{"formula": "B at the Σ5 CSL twist boundary on the (001) plane of fcc Ir", "case": "interstitial solute, N/A = 1.35 nm⁻²", "xc": "LAK + Landauer transport", "remark": "the same calculation in r2SCAN missed its lab check on pure metals' clean boundaries; may not be converged", "additional specific resistance due to the solute [fΩ m²]": 0.025, "AR [fΩ m²]": 0.648, "R̄ [%]": 56.4, "area-normalized Landauer conductance [×10¹⁵ S/m²]": 0.8691}